Crystal	System	Functional	Remark	Result
HfO₂ (amorphous, 6.7 surface OH per nm²)	O atom (in Cl4MoO; bonded to Mo) of reacted MoOCl4 (split into Cl3MoO (on O) and Cl (on Hf)), coverage 0.84 × 10¹⁴ cm⁻²	PBEsol ΔSCF on r2SCAN+rVV10 geometries	its lab check passed, but had no case like this; one small patch, and a learned potential made the glass; other products may be lower; less sure, as electrons probably drifted into a level that the hole pulls down	EB(O 1s) (adsorbate-free surface E_vac = 0, calibrated to one experimental line) 536.12 eV; O 1s binding energy shift relative to the substrate peak 1.61 eV
reaction WOF₄* + SiI₃* → WOF₃* + SiFI₃* on the Si-terminated tetragonal WSi₂(112) surface	-	rev-vdW-DF2	this method puts whole depositions too far uphill	reaction energy with each species adsorbed separately -0.96 eV